Simulation summary

- wurtzite Zn0.67Mg0.33O with Li on 4.17% of the cation sites and compensating vacancies on 2.08% of the O sites, stress-free, one quasi-random Zn30Mg16Li2O47 cell: LDA (remark: not checked against measurements) lattice constant a 3.212 Å, cell length c 5.106 Å
- 1L CuInP2S6 (CuInP2S6 structure type), at -1% biaxial strain, relaxed from a polar start, dipole pointing up: r²SCAN (remark: not checked against measurements) a-axis lattice constant 6.053 Å, thickness from atomic positions (z_max − z_min) 3.38 Å, out-of-plane polarization P_2D (positive upward) 4.420 pC/m, step in the planar-averaged electrostatic potential, upper vacuum minus lower 0.499 V, mean in-plane 2D stress (positive if tensile) -1.02 N/m
- pristine monoclinic ZrO2(-111), C atom (bonded to H and 2 C; one of 5 alike) of intact adsorbed aniline, coverage 0.75 per nm²: r2SCAN on r2SCAN+rVV10 geometries atoms-in-molecules (AIM) charge on C in the ground state -0.06 e, Bader charge on C in the core-hole state, including the charge of the hole -1.24 e, adsorbate Bader electron gain in the core-hole state (overstates charge transfer) 0.13, highest minus lowest initial-state C 1s core-level shift (CLS) among like atoms 0.14 eV
- loss of C2H4 from Ru(C2H4)(CO)2 to give Ru(CO)2 in the gas phase: r2SCAN-D4//ωB97X-D3(BJ) (remark: not checked against measurements) 0 K bond dissociation energy 1.74 eV
- gaseous Mo(CO)(PH3), name: carbonyl(phosphine)molybdenum: ωB97X-D3(BJ) (remark: a ground state's spin is unsure; the neutral has a lower form) Mo Hirshfeld charge 0.26 e, Hirshfeld partial charge on the carbonyl (CO) ligand -0.35 e, phosphine Hirshfeld charge 0.09 e, Hirshfeld ρs(Mo) 1.93, Hirshfeld Nα − Nβ for the carbonyl ligand -0.04, Hirshfeld spin population on the PH₃ ligand 0.10
- bare RuAl(110), surface Ru atom (bonded to 6 Al and 4 Ru, and to Si of the adsorbate; 0.1 Å above the adsorbate-free surface's top heavy atom; one of 2 alike) beside intact adsorbed SiCl2, coverage 1.00 per nm²: RPBE ΔSCF on r2SCAN+rVV10 geometries (remark: its lab check passed, but had no case like this; its calibration, in a metal, may not carry over; at best metastable, as a reacted form is lower) binding energy of the Ru 3d5/2 photoemission line (zero at the Fermi level, calibrated using one measured line) 278.81 eV
- substitutional Nb at the W site in a freestanding 2H-WSe2 monolayer under a tensile biaxial strain of 2%: rev-vdW-DF2 (remark: a carrier spreads over the cell; not checked against measurements) zero-charge formation energy from bcc Nb and bcc W metals -0.91 eV
- H-covered Si(001)-2×1, reaction GeH4(g) + H* → GeH3* + H2(g) (exchange with a surface group; the molecule's Ge atom gives one of its own H atoms to the leaving group, and takes the surface's) at a surface Si atom, 2.36 nm² cell: ωB97M-V//r2SCAN+rVV10 with a CCSD(T) cluster correction (remark: not checked against measurements) E_ads before reaction (negative = bound) -0.26 eV, reaction energy ΔE, separated reactants → separated products -0.29 eV, reaction energy to the adsorbed product state, referenced to the separated reactants, before desorption -0.33 eV, desorption energy of the gas-phase product 0.04 eV
- Mo3NiB3 in Cmcm, r2SCAN structure, axes a < b < c: PBEsol a-axis ρ₀λ figure of merit in the constant-mean-free-path approximation 15.5 ×10⁻¹⁶ Ω m², ρ₀λ product along b (constant mean free path approximation) 13.3 ×10⁻¹⁶ Ω m², ρ₀λ product along c (constant mean free path approximation) 14.6 ×10⁻¹⁶ Ω m², ρλ product (constant mean free path, from the direction-averaged conductivity) 14.4 ×10⁻¹⁶ Ω m²
- 3C-silicon carbide in #216, aluminum at an interstitial site (Al_i): HSE06 (remark: a lower state may be missing; a further charge may be stable; this method missed its lab check) most positive thermodynamically stable charge state 3 e, minimum stable charge q_min 0.00 e
- polar orthorhombic (Pca21) HfO2 with Zr on 25% of the cation sites, with the dopants filling adjacent cation planes in turn, normal to the polar phase's c axis, stress-free, Hf24Zr8O64 cell, uniform polarization reversal with the polar and spacer layers swapping roles: HSE06 on r2SCAN+rVV10 geometries (remark: another path to the same state is lower) computed band-gap energy (at the transition state) 6.41 eV
- amorphous Si3N4 with 4.3 NH2 and 4.3 NH per 100 Å² of surface, reaction aniline → NHPh* + H* (by N-H scission, opening one of the surface's Si-N bonds), 1.16 nm² cell: rev-vdW-DF2//r2SCAN+rVV10 (remark: not checked against measurements; its edge-sharing tetrahedra may be unusually reactive; one patch of a glass that a learned potential made; the slab has a lower form) E(adsorbed products) − E(separated reactants) -0.63 eV